Simulation summary

ωB97M-V/SMD//B3LYP-D4 run on the aqueous cleavage of the Ga-P bond of GaCl2(H2O)-PH2 (a cluster model of GaP) by HCl, 3 further explicit waters, etchant at 1 mol/L, its parts already together, a path on which the metal first binds the new group (remark: this method missed its lab check; includes the metal's uptake of water; the metal may hold too few waters) finished: electronic energy of the first intermediate relative to the separated reactants (with the bond whole and no new group other than water on the metal) = -66.7 kJ/mol